Calculated properties

## amorphous Si75Ca25 oxide
DFT-r2SCAN results
remark: a learned potential made the glass
static dielectric constant: 5.90

## amorphous Ta0.2Te0.8O2.1
DFT-r2SCAN results
remark: a learned potential made the glass
static dielectric constant: 23.7